Calculated properties

ωB97X-D3(BJ) gives the gas-phase reaction of Co(CO)3 with CH4 giving the oxidative-addition product CoH(CH3)(CO)3 (remark: a species has a lower, rearranged form) a C-H distance (broken bond, in the product) of 2.21 Å, a C-H Mayer bond order (broken bond, in the product) of 0.13, a Co-C distance (new bond in the product) of 1.99 Å, a Co-C Mayer bond order (new bond in the product) of 0.90, a Co-H distance (new bond in the product) of 1.48 Å and a Co-H Mayer bond order (new bond in the product) of 0.74.

HSE predicts that the Si–H complex (Si(In)–H(i)) in zinc-blende indium(III) phosphide (F-43m) (charge +1, spin 1/2, about C3v symmetry, nucleus: P with 4 In at 2.55 to 2.56 Å, 8.67 Å from the atom with the most spin, mean of 3 alike) (remark: this charge is never the stable one; the isotropic part lacks core polarization) has an isotropic ³¹P hyperfine coupling a of 27.1 MHz and an axial ³¹P hyperfine coupling b (A∥ = a + 2b) of 4.56 MHz.